DFT results

1. Σ5 (001) twist grain boundary in C11b MoSi2: DFT-r2SCAN (remark: not checked against measurements) GBE 2.357 J m⁻², interfacial excess volume per unit area 0.25 angstrom
2. the hcp Ru(0001) / one sheet of 2H-MoS2 / hcp Ru(0001) junction, listed from the bottom up, matched at 4:3:4 surface cells, strained by up to 1%, each crystal's close-packed rows turned from the last one's by 30° then 30°, taking the sheet's zigzag rows: vdW-DF-cx (remark: the same calculation in r2SCAN missed its lab check; an idealized interface) work of adhesion (between the 2H-MoS2 and the upper Ru) 1.88 J/m²